According to r2SCAN+rVV10, AlCl3 on an a-SiO2 slab with a surface density of 4.1 F per nm² (coverage 0.69 per nm², intact) (remark: one small patch, and a learned potential made the glass; the surface is metastable, as it has a lower form) has a Bader charge on the adsorbate (net, positive for electron loss) of 0.03 e and a shift in the local vacuum level above the surface upon adsorption of 0.75 eV. At the rev-vdW-DF2 level, H2 adsorbed on Mo(321) precovered with 5.4 SiCl per nm² (1.11 nm² cell) (remark: an adsorbed state may be short-lived; it may split as it lands; the layer is metastable) shows a Bader charge on the adsorbate (net) of -0.08 e, a ΔΦ (after minus before adsorption) of -0.04 eV and an upper end of the adsorbate's harmonic vibrational spectrum of 3054 1/cm. At the rev-vdW-DF2 level, monatomic hydrogen adsorbed on the (0001) facet of Ru after adsorption of ethyl-Cp groups to an areal density of 2.5 nm⁻² (1.59 nm² cell) shows a Bader charge on the adsorbate (net) of -0.28 e, a ΔΦ (after minus before adsorption) of -0.01 eV and an upper end of the adsorbate's harmonic vibrational spectrum of 1116 1/cm. According to rev-vdW-DF2, Ti(CH3)CpCl2 adsorbed on Al-terminated Al3Ti(110) has a Bader charge on the adsorbate (net) of -1.88 e, an adsorption-induced work function shift Δφ for a surface area of 1.4 nm² per adsorbate of -0.16 eV and an upper end of the adsorbate's harmonic vibrational spectrum of 3137 1/cm. At the rev-vdW-DF2 level, star-C4 adsorbed on Rh(211) (star-C4: three bare carbon atoms around a fourth) shows a Bader charge on the adsorbate (net) of -0.98 e, an adsorption-induced work function shift Δφ for a surface area of 1.07 nm² per adsorbate of 0.13 eV and an upper end of the adsorbate's harmonic vibrational spectrum of 1128 1/cm. At the r2SCAN+rVV10 level, CHF3 on p(2×2)-O/Ir(111), 0.25 ML O in fcc hollows (coverage 0.98 per nm², intact) shows a Bader charge on the adsorbate (net, positive for electron loss) of -0.01 e and a change in surface work function due to the adsorbate of -0.03 eV. At the r2SCAN+rVV10 level, VCp2 adsorbed on hydroxylated α-Al2O3(0001), with 15.3 bridging OH per nm² (coverage 0.73 per nm², intact) shows a Bader charge on the adsorbate (net, positive for electron loss) of 0.00 e, a shift in the local vacuum level above the surface upon adsorption of 0.09 eV and an adsorbate magnetic moment, Hirshfeld spin analysis, magnitude of 3.02 Bohr magnetons. At the r2SCAN+rVV10 level, aniline adsorbed on Si(100)-(2×1), with one H on each dimer atom (coverage 0.85 per nm², intact) shows a Bader charge on the adsorbate (net, positive for electron loss) of 0.01 e and a shift in the local vacuum level above the surface upon adsorption of -0.19 eV.